compound	system	functional	remark	result
a free-standing (111) film of 5 cation layers cut from polar orthorhombic (Pca21) ZrO2	polar axis c, with 1 H2O taken up on each face per 46 Å² cell	r2SCAN+rVV10	the same calculation in HSE06 missed its lab check; it may have no barrier to the lower form; sensitive to the arrangement of H; only metastable; the k-mesh can miss a band edge	bulk-referenced ionization potential of the positively polarized surface 6.46 eV; bulk-based ionization potential (IP) of the negative polar face 8.01 eV
slab model of the orthorhombic Pca21 Hf0.5Zr0.5O2 (011) surface (free-standing, 4 cation layers)	polar axis c, Hf and Zr in alternate planes, with 3 H2O taken up on each face and 1 × (H⁺ taken off on the positive face and H⁺ added on the negative face) per 37 Å² cell	HSE06 on r2SCAN+rVV10 geometries	this method missed its lab check; sensitive to the arrangement of H; the k-mesh can miss a band edge	bulk-referenced ionization potential of the positively polarized surface 7.67 eV; bulk-based ionization potential (IP) of the negative polar face 6.75 eV
a free-standing (001) film of 6 cation layers cut from monoclinic (P21/c) HfO2	1×2 cell, bare	one-shot HSE06 on r2SCAN+rVV10 orbitals and geometries	this method missed its lab check; the k-mesh can miss a band edge	bulk-referenced ionization potential (average of the two surfaces) 8.80 eV